Simulation summary

Q: What does TASK give for hexagonal WC (P-6m2)?
A: The calculated band gap is 0.00 eV.
Experimentally, it has a band gap of 0 eV (a metal, no gap).

Q: What does r2SCAN give for Cd4Rb3CsO2S4 (P1)?
A: The mean electron mass is 0.28 m_e.

Task: estimate the PBEsol result for Pt9RuW2 (P4/mmm).
Answer: bulk modulus 300 GPa

Q: What does PET-OMat-S (machine-learned potential) give for GaFeLu2C (P4/mmm)?
A: The shear modulus (Hill average) is 66.77 GPa, the Young's modulus (Hill average) is 166.8 GPa, the elastic constant C11 is 229.9 GPa, the elastic constant C12 is 21.80 GPa, the elastic constant C13 is 46.02 GPa and the elastic constant C33 is 330.7 GPa.

Task: estimate the rVV10 result for WNb2TaSe8 (Pmm2).
Answer: energy of formation -0.69 eV/atom

Task: estimate the DSH result for ordered NaSe0.5S0.5 (P63mc) (+1.6% biaxial strain in the (10-10) plane).
Answer: calculated smallest direct gap 2.468 eV

Q: What does PET-OMat-S (machine-learned potential) give for Sn4Nb (I-42m)?
A: The shear modulus (Hill average) is 26.99 GPa, the Young's modulus (Hill average) is 71.08 GPa, the elastic constant C11 is 77.53 GPa, the elastic constant C12 is 49.27 GPa, the elastic constant C13 is 56.87 GPa and the elastic constant C33 is 117.6 GPa.

Q: What does RPA@r2SCAN give for alpha-CO (P213) (remark: doubtful: it includes the strain energy of another functional's geometry)?
A: The energy of formation is -0.60 eV/atom.